Compound	Space group	Functional	Result
ZrNi5Al4	P4/mmm	LDA	density of states within about 0.2 eV of the Fermi energy 0.581 states/eV per atom
Na2MoCl4F2	C2/m	r2SCAN	maximum site-projected spin moment 1.694 μ_B